Calculated properties

DFT (PBEsol) predicts that Sn2Ni2CuAu3 in Amm2 (-2.4% uniaxial strain parallel to [100]) has an a-axis lattice constant of 3.995 Å, a cell length b of 5.700 Å, a lattice parameter c of 11.44 Å, a calculated density of 12.87 g/cm3, an average nearest-neighbour interatomic distance of 2.578 Å and a shortest Sn–neighbor distance in the first coordination shell of 2.575 Å.

DFT (PBEsol) gives Li5F3Cl2 in R-3m a mean atomic volume of 11.3 Å³ per atom.

DFT (LDA) predicts that Zn2Ti in Fd-3m (relaxed from Fd-3m) (remark: doubtful: it includes the strain energy of another functional's geometry) has an energy per atom referenced to the P63/mmc structure of -8.31 meV atom⁻¹.

DFT (PBEsol) predicts that AlInCdO4 in R3m has a mean atomic volume of 12.2 Å³ per atom.

DFT (PBE) gives In2Sc3YN6 in Cm (under uniaxial strain of -2.25% in the [100] direction, other dimensions fixed) (remark: doubtful) a CBM effective mass of 0.36 m₀.

DFT (PBEsol) predicts that Mo2GaC MAX phase in P63/mmc (+1.5% biaxial strain in the (0001) plane) has a DOS near EF (about ±0.2 eV) of 0.569 states/eV per atom, an E(ε) − E(0) of 3.223 meV atom⁻¹ and an average in-plane stress (tensile positive) of 3.113 GPa.

DFT (PBEsol) predicts that a 2D sheet of SnVSe4 (remark: doubtful) has a DOS near EF (about ±0.2 eV) of 0.465 states/eV per atom, a spin polarisation of the electronic states near the Fermi level of 45.96 % and a max. atomic spin moment ms of 0.822 Bohr magnetons.

DFT (PBE) gives Zr2Nb3CN4 in Immm an a-axis lattice constant of 3.190 Å, a cell length b of 4.480 Å, a lattice parameter c of 16.03 Å, a calculated density of 7.672 g/cm3, an average nearest-neighbour interatomic distance of 2.225 Å and a shortest Zr–neighbor distance in the first coordination shell of 2.240 Å.

SevenNet-0 (machine-learned potential) predicts that TlCsBr3 in Pm-3m (remark: without LO-TO splitting) has a highest-frequency Γ mode without LO–TO splitting of 111 cm^-1.

DFT (PBE) predicts that Al2ScInN4 in P3m1 (+1% isotropic strain within the (10-10) plane) has a lattice parameter c of 10.86 Å, a calculated density of 4.277 g/cm3, an average nearest-neighbour interatomic distance of 1.980 Å, a shortest Sc–neighbor distance in the first coordination shell of 2.057 Å, a d_max from Sc to its first coordination shell of 2.161 Å and a strain component in the direction normal to (10-10) of -0.791 %.

MACE-MPA-0 (machine-learned potential) gives Cd2SSe in P3m1 (-1.5% isotropic strain within the (0001) plane) a mean atomic volume of 27.7 Å³ per atom.

DFT (r2SCAN) gives Cr2YRbO6 in P4/mmm (FM state) a magnetic moment of 0.40 μB per atom.